Calculations on the (010) surface of Sc2Ni3Ge5 (Cmc21) (no spin) with r2SCAN yield a specific surface energy of 0.9 J/m2.
Calculations on IrCa4O6 (R-3c) with r2SCAN yield a bulk modulus K of 121 GPa.